First-principles data

## clean Cu(111) surface, HfCl4 adsorbed on a full inhibitor layer of diethyl disulfide (bound by Et2S2 → 2 C2H5S*; 2.7 per nm²), less one molecule per cell,, 1.48 nm² cell
transition-state theory on rev-vdW-DF2//r2SCAN+rVV10 results
remark: not checked against measurements; the inhibitors move aside, over an unknown barrier; the reference layer relaxed to a lower form; with estimated vibrations
Arrhenius activation energy of molecular desorption (250 °C): 1.47 eV
log10 of the rate constant of molecular desorption in s⁻¹ (150 °C): -0.7
log10 of the rate constant of molecular desorption in s⁻¹ (250 °C): 2.7
log10 of the rate constant of molecular desorption in s⁻¹ (350 °C): 5.0

## clean W(110) surface, tricarbonyl(trimethylenemethane)ruthenium adsorbed on a full inhibitor layer of aniline (bound by aniline → C6H6N* + ½ H2; 2.7 per nm²), 1.48 nm² cell
transition-state theory on optB88-vdW//r2SCAN+rVV10 results
remark: not checked against measurements; with estimated vibrations
Arrhenius activation energy of molecular desorption (250 °C): 0.70 eV
log10 of the rate constant of molecular desorption in s⁻¹ (150 °C): 9.2
log10 of the rate constant of molecular desorption in s⁻¹ (250 °C): 10.8
log10 of the rate constant of molecular desorption in s⁻¹ (350 °C): 11.9

## disordered RuO₂/Ru(0001) with 3.8 OH nm⁻², a stand-in for ruthenium's native oxide, MoCl5 adsorbed on a full inhibitor layer of acetylacetone (enol) (bound by Hacac + OH* → C5H7O2* + H2O; 2.5 per nm²), less one molecule per cell,, 1.57 nm² cell
transition-state theory on rev-vdW-DF2//r2SCAN+rVV10 results
remark: not checked against measurements; its electronic state is in doubt; one patch of a glass that a learned potential made; with estimated vibrations
Arrhenius activation energy of molecular desorption (400 °C): 2.04 eV
log10 of the rate constant of molecular desorption in s⁻¹ (250 °C): -0.7
log10 of the rate constant of molecular desorption in s⁻¹ (400 °C): 3.7
log10 of the rate constant of molecular desorption in s⁻¹ (550 °C): 6.5

## amorphous Al2O3 with 7.2 OH per nm², diethylzinc adsorbed on a full inhibitor layer of (dimethylamino)trimethylsilane (bound by SiMe3(NMe2) + H* → SiC3H9* + C2H7N; 2.7 per nm²), 1.11 nm² cell
transition-state theory on optB88-vdW//r2SCAN+rVV10 results
remark: not checked against measurements; one patch of a glass that a learned potential made; the slab has a lower form; with estimated vibrations
Arrhenius activation energy of molecular desorption (250 °C): 0.77 eV
log10 of the rate constant of molecular desorption in s⁻¹ (150 °C): 7.8
log10 of the rate constant of molecular desorption in s⁻¹ (250 °C): 9.6
log10 of the rate constant of molecular desorption in s⁻¹ (350 °C): 10.7